Simulation summary

HSE06 on r2SCAN geometries predicts that an O atom (bonded to 2 In, 1 Ga and 1 Zn; to 2 In and 2 Zn without the defect; 2.20 Å from the defect) at an O vacancy (charge 0; the missing O was bonded to 2 In and 1 Ga; nearest metals In at 1.7 Å, In at 1.8 Å, Ga at 2.2 Å, Ga at 2.9 Å and In at 3.4 Å) in low-density non-crystalline InGaZnO4 (mass density 5.24 g/cm³) (remark: such values missed their lab check; a learned potential made the glass) has a nuclear quadrupole coupling constant C_Q of ¹⁷O of -2.46 MHz.